Computed values

triclinic TlTaBr5Cl3 (P1) | r²SCAN | electronic permittivity 4.42
tetragonal Pb2HfTiO6 (I4mm) | HSE | theoretical band gap 3.41 eV